Simulation summary

Calculations on interstitial O near the interface of SiO₂ on the polar faces of Al₀.₂₅Ga₀.₇₅N (0.5 Å into the amorphous SiO2 from interface 2, the N face, (000-1), of Al0.25Ga0.75N against SiO2, bonded to 2 Si at charge 0, bonded to 1 Ga + 1 Si at charge -2) with HSE06 hybrid DFT (remark: one site in one model; shallow levels aren't counted; the defect moves or rebonds away from this site; its depth differs with its charge) yield a stable charge state at the VBM of Al₀.₂₅Ga₀.₇₅N of 0.00 e and a q(E_F = E_CBM), Al₀.₂₅Ga₀.₇₅N of -2 e.
Calculations on an O atom (of a hydroxyl; neighbours In at 2.16 Å (which has 6 O), In at 2.22 Å (5 O), In at 2.46 Å (6 O); H at 0.970 Å; 0.97 Å from the defect) at interstitial H (charge +1; as a hydroxyl; nearest metals In at 2.5 Å, In at 2.6 Å, In at 2.6 Å, In at 2.8 Å and In at 3.1 Å) in amorphous 10:1:1 indium-gallium-zinc oxide with LAK ΔSCF on r2SCAN geometries (remark: a learned potential made the glass; includes a lasting rearrangement of the glass; without the cell's charged background, about 0.2 eV higher per unit of positive charge) yield a XPS chemical shift ΔE_b of the O 1s level relative to its mean in the defect-free film of 1.74 eV.
With DD-r2SCAN, we obtain for a nearest-neighbor Cᵢ–P(C) pair in 4H-silicon carbide (hexagonal C site, spin moment 0 μB in charge state +3 and 1 μB in charge state +2, metastable in charge state +2) (remark: it has rearranged away from the named sites; the pair isn't bound at some charges; such values missed their lab check) a Franck–Condon shift d_FC in charge state +3, from the geometry of charge state +2 of 0.87 eV, a Huang–Rhys factor in charge state +3, starting from the geometry of charge state +2 of 15, an effective phonon energy ħΩ in charge state +3, along the +3/+2 configuration coordinate of 55 meV, a Franck–Condon shift d_FC in charge state +2, from the geometry of charge state +3 of 0.65 eV, a Huang–Rhys factor in charge state +2, starting from the geometry of charge state +3 of 12 and an effective phonon energy ħΩ in charge state +2, along the +3/+2 configuration coordinate of 52 meV.
Calculations on Sr on Hf's site next to a vacancy of O in HfZrO4 in Pc (polar orthorhombic phase, Hf and Zr in alternate (001) planes, charge -1, spin 1/2, on the O site with 2 Hf and 1 Zr at a mean 2.11 Å, about C1 symmetry) with r2SCAN on HSE06 geometries yield a sum of Hf atomic spin populations of 0.17 electrons, a sum of O atomic spin populations of 0.31 electrons, a sum of Sr atomic spin populations of 0.15 electrons and a sum of Zr atomic spin populations of 0.36 electrons.
With r2SCAN molecular dynamics, we obtain for the recoil ejection of Mg from the surface of bare MgO(100) (kick 25° from the outward normal at a random open azimuth to the Mg atom, which has 5 Mg-O bonds to the surface and lies 0.04 Å below the highest atom, 1.41 nm² cell at 0 K) (remark: not checked against measurements) a minimum recoil energy for ejection of 15.8 eV and a threshold recoil energy as a multiple of the removal energy without relaxation of 1.41.
With r2SCAN meta-GGA, we obtain for Mo substituting for Al at the (110) antiphase boundary in IrAl in Pm3̄m (shift vector 1/2[11̄1], laterally offset from the ideal fault structure) (remark: not checked against measurements; the guest's magnetic state differs between sites) a segregation energy at the site closest to the fault plane (negative = bound) of -1.150 eV.
Calculations on a Ti(Hf) center in hafnium oxide (HfO₂) in Pca2₁ (charge state +2, total spin 1, approximate point group C1) with HSE06 hybrid DFT (remark: a lower, rearranged state exists; the electron may be partly the host's own) yield a sum of Hf atomic spin populations of -0.04 electrons, a sum of O atomic spin populations of 2.10 electrons and a sum of Ti atomic spin populations of -0.06 electrons.
Calculations on an O atom (bonded to 3 Ga at 1.88 to 1.96 Å) in a-In-Ga-O (cation ratio In:Ga = 1:2) (defect-free, melt-quenched sample 3) with LAK on r2SCAN geometries (remark: such values missed their lab check; a learned potential made the glass) yield a C_Q (e²qQ/h) of ¹⁷O of 5.94 MHz.
With RPBE on r2SCAN geometries, we obtain for a Co(Al) center in ScAl in Pm3̄m (rich limits from the elemental reference phases or the onset of spontaneous vacancy formation, neglecting secondary compound phases) (remark: not checked against measurements) a heat of solution of bulk cobalt at the Sc-rich limit of -0.73 eV and a heat of solution of bulk cobalt at the Al-rich limit of 0.14 eV.
Calculations on [Fe(C₄H₄O₆)(OH)(H₂O)₄]⁻ in aqueous solution (octahedral, quintet, ligand bound by 1 carboxyl O, protonated at alcohol O ×2; ligand, in any protonation state: L-tartrate) with B3LYP-D4/C-PCM with 12 explicit outer waters yield a mean coordination bond length ⟨Fe–O(carboxyl)⟩ of 2.092 Å, a mean Fe–OH bond distance of 1.986 Å, a d_avg(Fe–OH₂) of 2.260 Å, a no. of H-bonds donated to outer H₂O of 6 and a number of hydrogen bonds donated to the solute by outer-shell water molecules of 9.
Calculations on the reaction O-H* + WF6 → O-WF5* + HF (first ligand exchange) on wurtzite ZnO(101̄0) with a hydroxylated surface: terminal OH 3.0 nm⁻², bridging OH 3.0 nm⁻², H₂O 3.0 nm⁻² (surface supercell of 1.34 nm²) with rev-vdW-DF2//r2SCAN+rVV10 (remark: not checked against measurements; other bonds change too) yield an adsorption energy before reaction (negative if bound) of -1.36 eV, a net reaction energy including product desorption, from separated reactants to separated products of -0.46 eV, an energy change from separated reactants to products still adsorbed on the surface of -1.01 eV and a desorption energy of the gaseous product of 0.55 eV.
Calculations on a Ga atom (bonded to 5 O; to 4 O without the defect; 3.91 Å from the defect) at interstitial H (charge -1; as a hydroxyl; nearest metals Ga at 2.5 Å, In at 2.7 Å, Ga at 2.7 Å, Ga at 2.9 Å and Ga at 2.9 Å) in a-In-Ga-O (cation ratio In:Ga = 1:5) with LAK on r2SCAN geometries (remark: such values missed their lab check; a learned potential made the glass; metals trap two of the electrons, and in HSE06 such forms are almost never as stable as charge +1; the sign means little, as η is near 1) yield a ⁷¹Ga quadrupole coupling C_Q (eQV_zz/h) of -18.0 MHz.
Calculations on an Alᵢ center in α-alumina (total spin moment of 0 μB in the -1 charge state and 1 μB in the -2 charge state, with a metastable structure in the -1 charge state) with HSE06 hybrid DFT (remark: a lower electronic state was found; from an extrapolated curve; such barriers missed their lab check, and real ones can be far lower) yield a classical e⁻ capture barrier (CCD curve crossing, q_initial = -1) of 0.32 eV and a nonradiative electron capture barrier in the Marcus approximation, charge state -1 before capture of 0.25 eV.
Calculations on Ge-substituted cubic SrTiO₃ (Pm-3m) ([Ge] = 1.0×10²¹ cm⁻³, 6.25% of Ti sites) (periodic dopants in charge state q = 0, undoped lattice parameters from r2SCAN, w/o SOC) with r2SCAN meta-GGA (remark: the same calculation in HSE06 missed its lab check) yield a computed bandgap shift upon doping, measured between the host-like band edges of 0.030 eV.
With optB88-vdW//rev-vdW-DF2, we obtain for the reaction Cu(hfac)(cod)* → Cu(cyclo[CCH2CH2CHCHCH2CH2CH])(hfac)* + H* on Al/Cu-terminated θ-CuAl2(101) (cod: 1,5-cyclooctadiene, hfac: hexafluoroacetylacetonate) (remark: this method puts whole depositions too far uphill) a surface reaction energy ΔE, each adsorbate in its own cell of 0.11 eV.
With r2SCAN on HSE06 geometries, we obtain for a nearest-neighbor Ge(Al)–B(Al) pair in aluminum nitride (AlN) (charge 0, spin 1/2, about C1 symmetry, nucleus: Ge with 4 N at 1.95 to 2.08 Å, part of the defect and with the most spin) (remark: this charge is never the stable one; the isotropic part lacks core polarization) an isotropic ⁷³Ge hyperfine constant of -568 MHz and a b(⁷³Ge) (hyperfine tensor with A∥ = a + 2b) of -8.62 MHz.
With PW6B95-D3(BJ)//ωB97X-D3(BJ), we obtain for the reactant complex of the gas-phase ligand exchange CoCl2 + Si2H6 → CoHCl + SiH3SiH2Cl (quartet) (remark: not checked against measurements) an enthalpy relative to the separated reactants at 298 K of -44.2 kJ/mol.
Calculations on vacancy-mediated diffusion of substitutional S paired with a vacancy on the Al sublattice along the Σ3 (111)[11̄0] symmetric tilt boundary of CsCl-type RhAl with RPBE (remark: not checked against measurements) yield an E_seg relative to the same defect in bulk RhAl (negative = bound) of -1.72 eV.
Calculations on a Ni(C) center in cubic diamond (carbon) (q = +2) with r2SCAN meta-GGA yield a Ni-C bond length (4 nearest C atoms) of 1.77 Å and a longitudinal force constant Φ_L(Ni–C) for the 4 C atoms nearest to Ni of 21.5 eV/Å².
Calculations on the reaction CH2C(C)OH* → CHC(C)OH* + H* on Ir(100) with rev-vdW-DF2 yield a C-H bond length in the transition state (breaking bond) of 1.42 Å, a ν_imag of the transition state (magnitude, slab frozen) of 622 cm-1, a transition-state net Bader charge of the adsorbate of -0.31 e and a zero-point energy contribution to the forward activation barrier of -0.12 eV.
Calculations on a surface Si atom (bonded to 3 N, and to C of the adsorbate; 0.2 Å below the adsorbate-free surface's top heavy atom) beside intact adsorbed hexafluorobutadiene on beta-Si₃N₄ (0001) (clean surface) (adsorbed at an areal density of 0.67/nm²) with r2SCAN+rVV10 (remark: the surface is metastable, as it has a lower form; at best metastable, as a reacted form is lower) yield a Si-N bond length (min) of 1.63 Å, a longest Si-N bond distance of 1.82 Å and a distance from surface Si to the bonded C atom of the adsorbate of 1.96 Å.
With r2SCAN meta-GGA, we obtain for Mn replacing Y in bixbyite Y2O3 (Y site surrounded by 6 O atoms averaging 2.28 Å away, m_tot(q = +1) = 3 μB, m_tot(q = 0) = 4 μB) (remark: this method missed its lab check) a (0/+) defect level above the top of the valence band of 1.80 eV and a (0/+) defect level below the bottom of the conduction band of 2.87 eV.
Calculations on a vanadium-on-La substitution in hexagonal lanthanum oxide (total magnetic moment 1 μB for q = +1 and 2 μB for q = 0) with HISS (remark: such values missed their lab check) yield a spectral width of the emission at T = 0 K (e⁻ capture, initial q = +1) of 0.63 eV.
With transition-state theory on HSE06-D3(BJ)//r2SCAN+rVV10 with a ωB97M-V cluster correction, we obtain for the etch step (*Si)3SiCl + H2O(g) → (*Si)2SiCl(OH) + *SiH (H2O breaking the Si-Si back bond) on Cl-terminated Si(111) (one Cl per surface Si atom) (in-plane cell area of 1.15 nm²) (remark: r2SCAN+rVV10 missed its lab check on barriers) a log10 of the elementary-step rate per free surface site in s⁻¹ from the gas at p = 1 Torr and T = 25 °C of -35.1, a log10 of the elementary-step rate per free surface site in s⁻¹ from the gas at p = 1 Torr and T = 250 °C of -19.1 and a log10 of the elementary-step rate per free surface site in s⁻¹ from the gas at p = 1 Torr and T = 600 °C of -10.4.